WC predicts that BaSc2Si2 (space group P4mm) (remark: doubtful) has an electron effective mass m* of 2.43 m0. GLLB-SC predicts that MgAgAs-type TiPtGe (-0.8% biaxial strain in the (001) plane) (remark: doubtful) has an electron effective mass m* of 0.57 m0.